Computed values

formula & symmetry & case & theory & remark & result \\
\hline
Na4SrTe2F2 & P4/mmm, tetragonal & under 4 GPa & r²SCAN+D3(BJ) & - & lattice parameter a 4.450 Å; c 10.72 Å; density ρ 3.696 g/cm^3; ⟨dNN⟩ 2.523 Å; minimum distance from Sr to its nearest neighbors 3.147 Å; longest Sr–X distance (X = first-shell neighbor) 3.147 Å \\
ScCsTe2O8 & P-3m1 & on the lattice of ScCsSe2O8 & DFT-HSE06 & - & computed minimum vertical band gap 4.864 eV \\
Au2AlInO4 & R-3m, rhombohedral & keeping the Au2AlGaO4 lattice & PET-OMat-S (machine-learned potential) & - & c44 10.72 GPa; ν (Hill average) 0.406 \\
V3Cr2Al & P4/mmm, tetragonal & - & DFT-HSE06 & - & lowest zone-centre optic mode frequency (negative when imaginary) 113.5 1/cm \\
MnCN2 & P63/mmc & - & DFT-PBEsol & not the ground state & bulk modulus B0 84 GPa \\
Ti3InN & Pm-3m & - & DFT-r2SCAN & - & formation enthalpy -1.0 eV/atom \\
LiGaSnSe4 & Ama2, orthorhombic & - & r²SCANh & - & computed band gap 1.3 eV \\
Hf2ZrSnS8 & P1 & P1 order & SevenNet-l3i5+D3(BJ) (machine-learned potential) & - & energy relative to the C2/m ordering 0.382 meV atom⁻¹ \\